1. Y₃Ru₄Sb (C2/m, No. 12): MS-B86bl density of states within about 0.4 eV of the Fermi level 0.559 states/eV per atom
2. Ti4CuAl (P4/mmm), neutral Cu vacancy, 24-atom cell: vdW-DF (remark: doubtful: the average over energy may be far from the value at the Fermi level itself, and can even change the other way) density of states within about 0.4 eV of the Fermi level 0.989 states/eV per atom
3. HfTiAsP (P63mc), Te substituting for P, 1 in 8: HSE06 hybrid DFT density of states within about 0.4 eV of the Fermi level 0.278 states/eV per atom
4. CaCu₃S₃ (R3̄, No. 148), calcium-site lead, on 1 of 4 sublattice sites: TASK density of states within about 0.4 eV of the Fermi level 0.601 states/eV per atom
5. Zr₂PdNi₃Al₂ (P3m1, No. 156): r2SCAN meta-GGA density of states within about 0.4 eV of the Fermi level 0.576 states/eV per atom
6. ordered Sn₀.₁₂₅Ge₀.₈₇₅ (C2/m, No. 12), tin-site bismuth, on 1 of 4 sublattice sites: vdW-DF3-opt1 density of states within about 0.4 eV of the Fermi level 0.151 states/eV per atom
7. Y₈GeTe₃Se₃ (R3̄m, No. 166): r2SCAN meta-GGA density of states within about 0.4 eV of the Fermi level 0.429 states/eV per atom
8. Ti₂NbN₃ (Immm, No. 71), titanium-site tungsten, 25% W doping, -2% biaxial strain in the (010) plane: r2SCAN meta-GGA density of states within about 0.4 eV of the Fermi level 0.359 states/eV per atom
9. Pb₂CdHgSn₄Se₈ (P2/m, No. 10): WC density of states within about 0.4 eV of the Fermi level 0.200 states/eV per atom
10. Zr₂VS₄Te₂ (Cm, No. 8), neutral vanadium-on-zirconium antisite defect (4-fold site), 27-site supercell: r2SCAN+D3(BJ) density of states within about 0.4 eV of the Fermi level 0.382 states/eV per atom, spin polarisation near the Fermi level 59.46 %, net spin moment of the cell 5.384 μB, largest spin moment on one atom 1.511 μB
11. LaAg₂Zn (R3̄m, No. 166), neutral silver-on-zinc antisite defect, 32-site supercell: HSE06 hybrid DFT density of states within about 0.4 eV of the Fermi level 0.549 states/eV per atom
12. W2Ni5Pt (P-4m2), far pair: r2SCAN meta-GGA (remark: doubtful: the average over energy may be far from the value at the Fermi level itself, and can even change the other way) density of states within about 0.4 eV of the Fermi level 0.364 states/eV per atom